First-principles data

r2SCAN+rVV10 run on orthorhombic SrZrO3(001)/LiAlGe(110) interface finished: work of separation = 1.82 J/m², shortest distance across = 1.85 Å, interface dipole = -1.72 eV